When a S_C center in alpha-Ti₃C₂Si (1-in-16 replacement) is calculated with DFT (PBEsol), the substitution energy is 0.13 eV.
We ran WC on Pd substituting for Zn in ilmenite-type ZnGeO3 [R-3] (1 in 8) (remark: doubtful: it includes the strain energy of another functional's geometry) and found that its substitution energy is 3.63 eV.
We ran r2SCAN+D3(BJ)-ATM on a neutral V_Ta center in TaGaO₄ [#30] (24-site supercell) and found that its net spin moment of the cell is 5 μB and its largest spin moment on one atom is 0.959 μB.
We ran HISS on the Zr₇Sc(010) surface [#71] (slab thickness = 9.8 Å) and found that its density of states within about 0.2 eV of the Fermi level is 0.570 states/eV per atom.